SiO2 (P3121), (01-11) surface, α-quartz structure, 16.7 Å slab, with a stepped cut in a cell of 7.31 × 9.83 Å at 110°, on one of the slab's two faces, for the O atom 1.23 Å below the outermost atom / r2SCAN meta-GGA (remark: the slab may have begun to change phase, so it may depend on the thickness; the clean faces are a reconstruction, which may need heat to form; may depend on the slab's thickness; the indices depend on the axes' setting, which may be turned 180° about c from the usual one) / Bader charge: -1.63 e / shortest O-Si distance: 1.611 Å
CuAu-I Ga0.5Al0.5As, manganese in an interstitial position (Mn(i)), an ordered alloy / DD-RSH-CAM (remark: a lower state may be missing; a less sure level; may be too deep; less sure for a partly filled d or f shell; this method missed its lab check) / transition level above valence band (+1/0): 1.97 eV / transition level below conduction band (+1/0): 0.05 eV
cubic Y2O3 (Ia-3), Ca on Y's site next to Ge on Y's site, charge +2, spin 1, on the Y site with 6 O at a mean 2.28 Å and the Y site with 6 O at a mean 2.28 Å, about C1 symmetry, nucleus: O with 1 Ge at 1.78 Å, 2 Y at 2.46 to 2.64 Å and 1 Ca at 2.68 Å, 3.08 Å from the atom with the most spin / r²SCAN on HSE06 geometries / quadrupole coupling eQVzz/h of ¹⁷O: -5.82 MHz / net spin on the atom (in its Voronoi cell): 0.083 electrons
(CH3)3CNH2* → CH3C(CH2)(CH3)NH2* + H* on Ru(0001) with 3.1 Me-amd per nm², 1.59 nm² cell, Me-amd: N,N'-dimethylacetamidinate / harmonic transition-state theory on RPBE//rev-vdW-DF2 (remark: may be too fast, as any rise to the separated fragments isn't counted; the reactant is unbound in this method, so this means little) / log10 of the forward rate constant in s⁻¹ (200 °C): -23.8 / log10 of the forward rate constant in s⁻¹ (300 °C): -17.9 / log10 of the forward rate constant in s⁻¹ (400 °C): -13.7
wurtzite-phase Al0.67Sc0.33N(0001) layer between two platinum (111) contacts held at the same potential, 8 cation planes thick, ordered alloy with zigzag chains of the rarer cation, fcc Pt strained to fit the film, abrupt single-domain model, with Ti in place of the metal of the electrode's first plane at its top interface, at the bottom electrode / PBEsol with a finer k-mesh on r²SCAN+rVV10 geometries (remark: the same calculation in r2SCAN+rVV10 missed its lab check; an electrode reconstructed; includes any change in the interface's bonding) / change in the electron barrier on polarization switching (pointing away from the electrode minus toward it): -0.55 eV
V_O–2F complex near the interface of a-La2O3 on a-HfO2, 0.5 Å into the amorphous HfO2 from interface 1 / HISS (remark: one site in one model; a metastable level in HSE06; the glass itself may hold the carrier; includes a wider rearrangement of the stack; its depth differs with its charge; the same calculation in HSE06 missed its lab check) / transition level above valence band of amorphous La2O3 (+1/0): 0.75 eV
reaction Hf(CH3)Cp2* → HfCp2* + CH3* on Si-terminated HfSi(210) (axes b < c < a) / RPBE//rev-vdW-DF2 (remark: this method puts whole depositions too far uphill) / reaction energy (each species adsorbed separately): 0.67 eV
GaN, tin substituting for gallium paired with oxygen substituting for nitrogen (Sn(Ga)–O(N)), charge 0, Cs symmetry, local vibrational mode: the only one, in a phonon gap / r2SCAN meta-GGA / share of the mode's kinetic energy (on the defect's O): 0.24 / share of the mode's kinetic energy (on a Ga 1.91 Å from the defect's O, the higher in share of 2 such): 0.13 / share of the mode's kinetic energy (on a Ga 1.91 Å from the defect's O, the lower in share of 2 such): 0.12 / share of the mode's kinetic energy (on a Ga 1.89 Å from the defect's O): 0.08 / angle of the motion from the c axis (for the defect's O): 69 degrees
Al0.25Ga0.75N capped with Si3N4 on its polar surfaces, N atom (bonded to 1 H at 1.01 Å, 1 Al at 1.90 Å and 2 Ga at 1.95 Å; bonded to the added H; 1.5 Å into the Al0.25Ga0.75N from the interface at the metal face (0001) of Al0.25Ga0.75N) at interstitial H (charge +1; 1.4 Å into the Al0.25Ga0.75N from the interface at the metal face (0001) of Al0.25Ga0.75N) in a stack / PBEsol ΔSCF on HSE06 geometries (remark: atoms' shifts narrowly missed their lab check; one small model of the interface) / core-level N 1s binding-energy shift (relative to the same atom without the defect): 1.20 eV / initial-state part of the N 1s shift (relative to the same atom without the defect): 0.81 eV / final-state (screening) part of the N 1s shift (relative to the same atom without the defect): 0.39 eV
gas-phase protolysis Ru(acac)2(CO)2 + N2H4 → Ru(NH2NH)(acac)(CO)2 + Hacac, Hacac: acetylacetone (enol), acac: acetylacetonate / PBE0-D3(BJ)//ωB97X-D3(BJ) (remark: the same calculation in ωB97M-V missed its lab check on activation energies) / activation enthalpy at 298 K (from separated reactants, singlet path): 82.6 kJ/mol
V2AlC (P63/mmc), B migration by the interstitial mechanism / r²SCAN+rVV10 on rescaled r²SCAN geometries (remark: not checked against measurements) / migration barrier for diffusion in three dimensions (without zero-point energy): 2.81 eV / migration barrier for diffusion in three dimensions (with zero-point energy from r2SCAN): 2.85 eV
interstitial B at the metastable form of the coincidence interface of C54 TiSi2(001) with N-terminated TiN(111), one solute atom per 1.38 nm², matched at 7:19 surface cells, rotated by 4.2°, TiN strained by -3.1% and -3.6%, with a the shortest axis and c the longest / RPBE (remark: not checked against measurements; an idealized interface, with no sites tried inside the TiN; the clean interface may be only metastable) / segregation energy from an interstitial site in bulk TiSi2 (negative if bound) (most stable site): -1.00 eV
bare monoclinic HfO2(-111), band of the antisymmetric C-H stretch of CH3 bonded to Si (3 modes per cell) at the reacting site after the step SiMe2(NMe2)2 → SiMe2(NMe2)* + NMe2*, 1.3 nm² cell / r²SCAN+rVV10 (remark: the product may have lower forms) / mean length of the stretching bonds: 1.094 Å / Cartesian force constant between the bond's two atoms (along the bond): 30.1 eV/Å²
the gas-phase ligand exchange SiH3N(CH3)2 + TiCl4 → SiH2ClN(CH3)2 + TiHCl3 / CCSD(T)//ωB97X-D3(BJ) (remark: not checked against measurements) / reaction enthalpy at 298 K: 60.3 kJ/mol
(111)-oriented CaTiO3/CaHfO3 perovskite superlattice, 1 and 1 cation planes in turn, stress-free, space group P21/c, pseudocubic axes a ≤ b ≤ c, single domain at 0 K and fixed strain / GGA-PBEsol (remark: the same calculation in r2SCAN+rVV10 missed its lab check; r2SCAN+rVV10 overestimates undoped CaTiO3's permittivity) / mean static permittivity: 50.6 / static permittivity normal to the layers: 51.2 / static permittivity along a: 56.6 / static permittivity along b: 47.5 / static permittivity along c: 47.5
reaction Hf(CH3)2Cp2* → Hf(CH3)Cp2* + CH3* on Hf/N-terminated HfN(100) / RPBE//rev-vdW-DF2 (remark: an adsorbed state has a lower form, perhaps behind a barrier; the reactant is unbound in this method, so this means little) / activation barrier from the adsorbed reactant: 1.13 eV
reaction MoCl5* + SiI3* → MoCl4* + SiClI3* on Si-terminated hexagonal MoSi2(10-11) / r²SCAN+rVV10//rev-vdW-DF2 (remark: the same calculation in rev-vdW-DF2 missed its lab check; the surface itself rearranges; an adsorbate has partly split; the path may rise further; a much lower path may exist; only an estimate, as no saddle converged) / activation barrier from the separately adsorbed reactants: 2.06 eV
the reaction CoCp2* → Co(cyclo[CCHCHCHCH])(Cp)* + H* on Co/Si-terminated CoSi(100) precovered with 1.9 (Cp) per nm², 1.56 nm² cell / rev-vdW-DF2 (remark: this method missed its lab check on clean surfaces' barriers; any barrier to entering the layer is left out) / energy of the transition state relative to the gas-phase reactant: -1.19 eV
4H-SiC, sulfur substituting for carbon paired with carbon on the silicon site (S(C)–C(Si)), 4H polytype, charge +1, spin 1/2, on the hexagonal site of C and the quasi-cubic site of Si, about Cs symmetry, nucleus: Si with 4 C at 1.87 to 1.90 Å, 2.63 Å from the atom with the most spin / PBEsol on HSE06 geometries (remark: the isotropic part lacks core polarization) / isotropic ²⁹Si hyperfine coupling a: -28.4 MHz / axial ²⁹Si hyperfine coupling b (A∥ = a + 2b): -1.70 MHz
germanium at the coincidence-lattice interface between Ru(0001) and the Ta-terminated (0001) face of WC-type TaN, one solute atom per 1.01 nm², matched at 16:13 surface cells, rotated by 13.9°, TaN strained by 2.2% and 2.2% / RPBE (remark: the same calculation in r2SCAN missed its lab check; an idealized interface, with no sites tried inside the TaN; the conductor would break within itself first) / Rice-Wang change in the work of separation per solute atom (negative if embrittling) (solute on the TaN fracture surface): -0.90 eV
a free-standing (001) film of 6 cation layers cut from α-PbO2-type (Pbcn) GeO2, indexed on a 4.3 × 5.3 × 4.8 Å cell, 2×1 cell, with 5 H2O taken up on each face per 46 Å² cell / r²SCAN+rVV10 (remark: not checked against measurements) / spacing between cation layers 1 and 2 (counted from the surface, mean of both faces): 2.417 Å / spacing between cation layers 2 and 3 (counted from the surface, mean of both faces): 2.382 Å / spacing between cation layers 3 and 4 (counted from the surface, mean of both faces): 2.390 Å
BN (F-43m), O on N's site next to Si on B's site, charge +1, spin 1/2, about Cs symmetry, nucleus: N with 3 B at 1.56 to 1.57 Å and 1 Si at 1.69 Å, 3.09 Å from the atom with the most spin, mean of 2 alike / HSE06 hybrid DFT (remark: this charge is never the stable one) / isotropic ¹⁴N hyperfine coupling a: 6.30 MHz / axial ¹⁴N hyperfine coupling b (A∥ = a + 2b): 1.10 MHz / quadrupole coupling eQVzz/h of ¹⁴N: -0.64 MHz / field-gradient asymmetry η: 0.14 / net spin on the atom (in its Voronoi cell): 0.022 electrons / net s spin on the atom (in its PAW sphere): 0.002 electrons
amorphous ternary oxide containing indium and zinc in a mole ratio of 1 to 2, Zn atom (bonded to 4 O; 3.01 Å from the defect) at an O vacancy (charge +2; the missing O was bonded to 1 In and 3 Zn; nearest metals Zn at 2.3 Å, In at 2.4 Å, Zn at 2.8 Å, Zn at 2.9 Å and Zn at 3.0 Å) / LAK on r²SCAN geometries (remark: such values missed their lab check; a learned potential made the glass) / quadrupole coupling C_Q of ⁶⁷Zn: -18.4 MHz
reaction VOCl3(g) + Si2Cl6(g) → VO(SiCl3)Cl2(g) + SiCl4(g) / transition-state theory with Eckart tunneling on PW6B95-D3(BJ)//ωB97X-D3(BJ) (remark: not checked against measurements) / log10 of the rate constant in cm³ molecule⁻¹ s⁻¹ (100 °C, high-pressure limit): -43.7 / log10 of the rate constant in cm³ molecule⁻¹ s⁻¹ (200 °C, high-pressure limit): -37.8 / log10 of the rate constant in cm³ molecule⁻¹ s⁻¹ (300 °C, high-pressure limit): -33.9 / log10 of the rate constant in cm³ molecule⁻¹ s⁻¹ (400 °C, high-pressure limit): -31.1